First-principles data

AsCa₄OP [I4mm, no. 107]; r2SCAN meta-GGA; nearest neighbours (Ca–O) 2.26 Å; nearest neighbours (Ca–P) 2.88 Å; nearest neighbours (Ca–As) 2.94 Å
SSiTh [I4/mmm, no. 139]; r2SCAN meta-GGA; nearest neighbours (Si–Si) 2.76 Å; nearest neighbours (Th–S) 2.90 Å
Ag₅BiF₈ (silver bismuth fluoride) [I-4m2, no. 119]; r2SCAN meta-GGA; nearest neighbours (Bi–F) 2.32 Å; nearest neighbours (Ag–F) 2.37 Å
ordered CdSe₀.₈S₀.₂ [P3m1, no. 156]; r2SCAN+rVV10; nearest neighbours (Cd–S) 2.54 Å; nearest neighbours (Cd–Se) 2.63 Å
Ag₂MgSnSe₄ (silver magnesium tin selenide) [I-4, no. 82]; r2SCAN+rVV10; nearest neighbours (Sn–Se) 2.55 Å; nearest neighbours (Mg–Se) 2.56 Å; nearest neighbours (Ag–Se) 2.63 Å
La₄N₂STe₂ [C2/m, no. 12]; r2SCAN+rVV10; nearest neighbours (La–N) 2.21 Å; nearest neighbours (La–S) 2.94 Å; nearest neighbours (La–Te) 3.39 Å
O₃SeSr [Pnma, no. 62]; r2SCAN meta-GGA; nearest neighbours (Se–O) 1.70 Å; nearest neighbours (Sr–O) 2.64 Å
SrMgZnF₆ (strontium magnesium zinc fluoride) [P-31c, no. 163]; r2SCAN meta-GGA; nearest neighbours (Mg–F) 1.98 Å; nearest neighbours (Zn–F) 2.03 Å; nearest neighbours (Sr–F) 2.44 Å
CsTlF₃ (cesium thallium fluoride) [Fm-3m, no. 225]; r2SCAN meta-GGA; nearest neighbours (Tl–F) 2.17 Å; nearest neighbours (Cs–F) 3.39 Å
A-site-ordered perovskite Cu₃Fe₄O₁₂Tm [Im-3, no. 204]; r2SCAN+U; nearest neighbours (Cu–O) 1.86 Å; nearest neighbours (Fe–O) 1.99 Å; nearest neighbours (Tm–O) 2.56 Å
Na(C₂H₅O₂N)(NO₃) [Cc, no. 9]; r2SCAN meta-GGA; nearest neighbours (N–H) 1.02 Å; nearest neighbours (C–H) 1.09 Å; nearest neighbours (O–N) 1.25 Å; nearest neighbours (C–O) 1.26 Å; nearest neighbours (Na–O) 2.30 Å
Ba₂MnO₈P₂ [P2₁/c, no. 14]; r2SCAN+U; nearest neighbours (P–O) 1.52 Å; nearest neighbours (Mn–O) 2.13 Å; nearest neighbours (Ba–O) 2.68 Å
In₄S₄Si [Cc, no. 9]; r2SCAN+rVV10; nearest neighbours (Si–S) 2.12 Å; nearest neighbours (In–S) 2.62 Å
O₈P₂SrV [C2/m, no. 12]; r2SCAN+U; nearest neighbours (P–O) 1.51 Å; nearest neighbours (V–O) 1.83 Å; nearest neighbours (Sr–O) 2.59 Å
Bi₂Se₂Te [R3m, no. 160]; r2SCAN+rVV10; nearest neighbours (Bi–Se) 2.87 Å; nearest neighbours (Bi–Te) 3.02 Å
Mg₃₁ZnO₃₂ (magnesium zinc oxide) [Pm-3m, no. 221]; r2SCAN meta-GGA; nearest neighbours (Mg–O) 2.08 Å; nearest neighbours (Zn–O) 2.13 Å
Ag2FeSnSe4 [Pmn21]; r2SCAN+rVV10; nearest neighbours (Fe–Se) 2.40 Å; nearest neighbours (Sn–Se) 2.56 Å; nearest neighbours (Ag–Se) 2.61 Å
TlNdSe₂ (thallium neodymium selenide) [R-3m, no. 166]; r2SCAN+rVV10; nearest neighbours (Nd–Se) 2.96 Å; nearest neighbours (Tl–Se) 3.30 Å
Li₆FeCl₈ (lithium iron chloride) [I4/mmm, no. 139]; r2SCAN+U; nearest neighbours (Fe–Cl) 2.48 Å; nearest neighbours (Li–Cl) 2.56 Å
BiS₆Sb₃ [P2₁/m, no. 11]; r2SCAN+rVV10; nearest neighbours (Sb–S) 2.43 Å; nearest neighbours (Bi–S) 2.77 Å
Bi₁₃O₂₀ (bismuth oxide) [I23, no. 197]; r2SCAN meta-GGA; nearest neighbours (Bi–O) 2.07 Å
F₄GeV [Pmn2₁, no. 31]; r2SCAN+U; nearest neighbours (V–F) 2.01 Å; nearest neighbours (Ge–F) 2.03 Å
LaDy₃S₆ (lanthanum dysprosium sulfide) [P2₁/m, no. 11]; r2SCAN meta-GGA; nearest neighbours (Dy–S) 2.66 Å; nearest neighbours (La–S) 2.94 Å
Ag₃RuO₄ (silver ruthenium oxide) [P4₁22, no. 91]; r2SCAN meta-GGA; nearest neighbours (Ru–O) 1.92 Å; nearest neighbours (Ag–O) 2.13 Å
Cd5ZnO6 [C2/m]; r2SCAN meta-GGA; nearest neighbours (Zn–O) 2.15 Å; nearest neighbours (Cd–O) 2.30 Å
Ca₂F₈Si [C2/m, no. 12]; r2SCAN meta-GGA; nearest neighbours (Si–F) 1.65 Å; nearest neighbours (Ca–F) 2.22 Å
RbFe₂Se₃ (rubidium iron selenide) [Cmcm, no. 63]; r2SCAN+rVV10; nearest neighbours (Fe–Se) 2.34 Å; nearest neighbours (Rb–Se) 3.57 Å
Fe₂C₂N₃H₃F₅ [C2/c, no. 15]; r2SCAN meta-GGA; nearest neighbours (N–H) 1.02 Å; nearest neighbours (C–H) 1.08 Å; nearest neighbours (C–N) 1.31 Å; nearest neighbours (H–F) 1.75 Å; nearest neighbours (Fe–F) 1.95 Å
O₆Sc₂Te [P321, no. 150]; r2SCAN meta-GGA; nearest neighbours (Te–O) 1.91 Å; nearest neighbours (Sc–O) 2.06 Å
TlBS3 [P21/c]; r2SCAN meta-GGA; nearest neighbours (B–S) 1.91 Å; nearest neighbours (Tl–S) 3.17 Å
Sr3CaTe4 [Cmmm]; r2SCAN+rVV10; nearest neighbours (Ca–Te) 3.24 Å; nearest neighbours (Sr–Te) 3.30 Å
BaMgO₄Si [P6₃, no. 173]; r2SCAN meta-GGA; nearest neighbours (Si–O) 1.63 Å; nearest neighbours (Mg–O) 1.92 Å; nearest neighbours (Ba–O) 2.71 Å